DFT results

We ran r²SCAN+U on orthorhombic BaDy2CoO5 in Immm and found that its mean Bader effective charge Q_B of Ba is 1.55 e, its mean Bader effective charge Q_B of Dy is 2.13 e, its mean Bader effective charge Q_B of Co is 1.31 e and its mean Bader effective charge Q_B of O is -1.42 e.
We ran r2SCAN on tetragonal LaRu4P3 in P4/mmm and found that its PDOS(E_F) of lanthanum 5d orbitals per eV per atom of La is 0.35, its PDOS(E_F) of lanthanum 4f orbitals per eV per atom of La is 0.13, its PDOS(E_F) of ruthenium 4d orbitals per eV per atom of Ru is 0.78 and its PDOS(E_F) of phosphorus 3p orbitals per eV per atom of P is 0.16.
We ran r2SCAN on monoclinic CaGe(BO3)2 in C2/c and found that its n-type DOS effective mass is 0.70 m₀, its conduction band effective density of states N_c at 300 K is 1.5e+19 cm^-3, its splitting between the lowest and second-lowest conduction bands is 0.36 eV, its hole mass is 4.4 m₀, its hole density-of-states effective mass is 9.3 m₀ and its effective density of states for holes at T = 300 K is 7.1e+20 cm^-3.
When monoclinic La6CSe5 in C2/m is calculated with r²SCAN+rVV10, the electronic DOS at the Fermi energy is 0.45 per eV per atom.